Formula, Space group, Case, Theory, Remark, Result
BaCu2O2, I41/amd, -, DFT-r2SCAN, -, rate of change of the top mode's frequency with pressure 3.3 cm-1/GPa; mode Grüneisen parameter of the highest-frequency phonon 0.39; lowest Grüneisen parameter among modes from 50 cm-1 upward -1.8; elastic bulk modulus 73 GPa
CdCl2-type CdBr2, #166, electron transport, r2SCAN+SOC, -, max. power factor/τ (T = 300 K) 2.2 ×10¹⁰ W/(m K² s); max. power factor/τ (T = 600 K) 11 ×10¹⁰ W/(m K² s); max. power factor/τ (T = 900 K) 26 ×10¹⁰ W/(m K² s)
Hf2Ag, #139, -, DFT-r2SCAN, -, electrical resistivity at 300 K 18.0 μΩ·cm
LiBF4, #152, -, DFT-r2SCAN, signs depend on the cell's orientation, piezoelectric stress coefficient e11 0.08 C/m2; piezoelectric stress coefficient e14 -0.07 C/m2
ZrSn2O6, P-31m, electrons, r2SCAN+SOC, -, thermopower at 300 K for a doping level of 1e+18 cm⁻³ -377 μV/K; thermopower at 300 K for a doping level of 1e+19 cm⁻³ -189 μV/K; thermopower at 300 K for a doping level of 1e+20 cm⁻³ -60 μV/K; thermopower at 300 K for a doping level of 1e+21 cm⁻³ -78 μV/K
w-BN, #186, electron transport, r2SCAN+SOC, -, thermopower at 300 K for a doping level of 1e+18 cm⁻³ -441 μV/K; thermopower at 300 K for a doping level of 1e+19 cm⁻³ -248 μV/K; thermopower at 300 K for a doping level of 1e+20 cm⁻³ -88 μV/K
BeZnSi2As4, #82, -, DFT-r2SCAN, -, Raman shift of the strongest line 150 cm⁻¹; Raman peak area percent (strongest line) 22; Raman scattering efficiency of the most intense mode 1600 ×10⁻⁹ per cm per sr; Raman efficiency summed over all modes 7300 ×10⁻⁹ per cm per sr; average electronic contribution to the dielectric constant 10.30
YCu3S3, P-31m, at 300 K, DFT-r2SCAN, -, upper cut-off frequency enclosing 50% of the integrated spectral thermal conductivity κ(ω) for 100 nm grains 46 cm⁻¹; upper cut-off frequency enclosing 90% of the integrated spectral thermal conductivity κ(ω) for 100 nm grains 101 cm⁻¹